DFT results

At the HSE06 + SOC level, holes in LaO6ScTe in P-31c, #163 shows a thermopower at 600 K for a doping level of 1e+18 cm⁻³ of 799 μV K⁻¹, a thermopower at 600 K for a doping level of 1e+19 cm⁻³ of 601 μV K⁻¹, a thermopower at 600 K for a doping level of 1e+20 cm⁻³ of 403 μV K⁻¹ and a thermopower at 600 K for a doping level of 1e+21 cm⁻³ of 211 μV K⁻¹. According to HSE06 + SOC, BiCaLaTe in R3m, #160 has an intrinsic Seebeck coefficient at 300 K of -120 μV K⁻¹, an intrinsic Seebeck coefficient at 600 K of -103 μV K⁻¹ and an intrinsic Seebeck coefficient at 900 K of -94 μV K⁻¹. According to r²SCAN + SOC, N4SrTa2 in Cmcm, #63 (remark: The undoped crystal's own electrons and holes change the coefficient by 10 μV/K or more up to 10¹⁸ per cm³ at 600 K and up to 10¹⁹ at 900 K, and the second set's often at heavier doping and lower temperature too. Those values, of which some even have their sign reversed, hang on the gap, and on giving electrons and holes the same relaxation time. r2SCAN usually makes a gap too narrow. HSE06 gives these bands a gap of 1.15 eV) has a σcc/τ at zero doping and T = 300 K of 1e-05 ×10¹⁸ per Ω m s, a σcc/τ at zero doping and T = 600 K of 0.014 ×10¹⁸ per Ω m s and a σcc/τ at zero doping and T = 900 K of 0.18 ×10¹⁸ per Ω m s. At the DFT-r2SCAN level, double perovskite La2MgO6Pt shows a frequency of the highest polar LO mode of 676 cm^-1. At the r²SCAN+rVV10 and r²SCAN level, GaPSe4 in P21/c shows an averaged LO-phonon energy ELO of 26 meV. According to HSE06 + SOC, holes in barium tellurite (BaTeO3) in P21/m, #11 has a thermopower at 600 K for a doping level of 1e+18 cm⁻³ of 751 μV K⁻¹, a thermopower at 600 K for a doping level of 1e+19 cm⁻³ of 553 μV K⁻¹, a thermopower at 600 K for a doping level of 1e+20 cm⁻³ of 354 μV K⁻¹ and a thermopower at 600 K for a doping level of 1e+21 cm⁻³ of 154 μV K⁻¹. According to DFT-r2SCAN, BrErMoO4 in P-1, #2 (remark: without LO-TO splitting) has a highest optical phonon frequency at Γ of 967 cm^-1. At the r²SCAN + SOC level, holes in CuC2N3 in Cmcm shows a thermopower at 600 K for a doping level of 1e+18 cm⁻³ of 829 μV K⁻¹, a thermopower at 600 K for a doping level of 1e+19 cm⁻³ of 630 μV K⁻¹, a thermopower at 600 K for a doping level of 1e+20 cm⁻³ of 433 μV K⁻¹ and a thermopower at 600 K for a doping level of 1e+21 cm⁻³ of 240 μV K⁻¹. At the HSE06 + SOC level, electrons in ABW-type AlO4RbSi shows a maximum PF/τ at 300 K of 2.8 ×10¹⁰ W/(m K² s), a maximum PF/τ at 600 K of 7.9 ×10¹⁰ W/(m K² s) and a maximum PF/τ at 900 K of 14 ×10¹⁰ W/(m K² s). At the DFT-r2SCAN level, F13Sb4Tl in I-4, #82 shows a formation energy from the elements of -2.4 eV atom⁻¹. According to r²SCAN + SOC, electrons in Ca2Sb2Zn in Cmc21, #36 (remark: The undoped crystal's own electrons and holes change the coefficient by 10 μV/K or more up to 10¹⁸ per cm³ at 600 K and up to 10¹⁹ at 900 K, and the second set's often at heavier doping and lower temperature too. Those values hang on the gap, and on giving electrons and holes the same relaxation time. r2SCAN usually makes a gap too narrow. HSE06 gives these bands a gap of 0.49 eV) has a maximum PF/τ at 300 K of 4.1 ×10¹⁰ W/(m K² s), a maximum PF/τ at 600 K of 11 ×10¹⁰ W/(m K² s) and a maximum PF/τ at 900 K of 20 ×10¹⁰ W/(m K² s). At the DFT-r2SCAN level, KYW2O8 in C2/c (at 300 K) shows a frequency below which phonons contribute 50% of κL in 100 nm grains of 65 cm^-1 and a frequency below which phonons contribute 90% of κL in 100 nm grains of 344 cm^-1.